Compound	Space group	Theory	Mean distance from As to its nearest neighbour [Å]
Cs4As3Cl3	Cm	DFT (r2SCAN)	2.280
ordered In0.5Ga0.25Al0.25As	Pm	DFT (PBE)	2.515